compound & case & theory & remark & result \\
\hline
methylated silica glass (SiCOH) with three Si atoms per methyl group (simulation cell Si$_{30}$C$_{10}$O$_{55}$H$_{30}$) & one HCl molecule, guest at the saddle point, in the migration bottleneck of one glass model, centred 1.07 Å from the nearest atom before gas insertion, tightest contact H to O 1.76 Å & r²SCAN+rVV10 & the glass is a bond-switching model; one of the path's saddles is unconfirmed, so the barrier may be too low; the top is approximate, as no saddle converged & harmonic wavenumber of the guest with the glass held still (highest mode) 2580 cm-1; harmonic wavenumber of the guest with the glass held still (2nd highest mode) 600 cm-1; harmonic wavenumber of the guest with the glass held still (3rd highest mode) 440 cm-1; harmonic wavenumber of the guest with the glass held still (4th highest mode) 170 cm-1; harmonic wavenumber of the guest with the glass held still (5th highest mode) 70 cm-1 \\
amorphous Ga2O3 & one Kr atom, at one cell's bottleneck, in a ring of 6 Ga and 6 O atoms, centred 1.23 Å from the nearest atom of the undisturbed glass, closest contact Kr to O 2.53 Å, at the transition state & r²SCAN+rVV10 & a learned potential made the glass; bonds of the glass change; a lower path may be missing & harmonic wavenumber of the guest with the glass held still (highest mode) 210 cm-1; harmonic wavenumber of the guest with the glass held still (2nd highest mode) 150 cm-1 \\
BSG dielectric containing four boron atoms per 15 silicon atoms (represented by Si$_{30}$B$_8$O$_{72}$) & one triplet O2 molecule, at one cell's bottleneck, in a ring of 7 Si, 3 B and 10 O atoms, centred 2.49 Å from the nearest atom of the undisturbed glass, closest contact O to O 2.65 Å, at the transition state & r²SCAN+rVV10 & the glass is a bond-switching model; the search can miss sites where the gas takes an electron or reacts & harmonic wavenumber of the guest with the glass held still (highest mode) 1620 cm-1; harmonic wavenumber of the guest with the glass held still (2nd highest mode) 230 cm-1; harmonic wavenumber of the guest with the glass held still (3rd highest mode) 180 cm-1; harmonic wavenumber of the guest with the glass held still (4th highest mode) 100 cm-1; harmonic wavenumber of the guest with the glass held still (5th highest mode) 80 cm-1 \\
amorphous phase of Zr$_2$Al$_2$O$_7$ & one Ar atom, solute at rest in its lowest-energy site in one amorphous cell, centred 2.23 Å from the nearest atom of the solute-free host, minimum solute–host separation r(Ar–O) = 2.58 Å & r²SCAN+rVV10 & a learned potential made the glass; bonds of the glass change & harmonic wavenumber of the guest with the glass held still (highest mode) 230 cm-1; harmonic wavenumber of the guest with the glass held still (2nd highest mode) 220 cm-1; harmonic wavenumber of the guest with the glass held still (3rd highest mode) 120 cm-1 \\